{"formula": "O vacancy near where Al2O3 meets the cation-terminated (001) face of In0.5Ga0.5As", "case": "2.0 Å into the amorphous Al2O3 from interface 1, the upper cation-terminated (001) face of In0.5Ga0.5As against Al2O3, total charge +1, reaction: H in the O vacancy → the vacancy + H on a nearby anion", "xc": "hybrid DFT (HSE06)", "remark": "one path at one site in one model; the reactants have a lower arrangement; the products have a lower arrangement; not checked against measurements", "EFS − EIS [eV]": 0.37}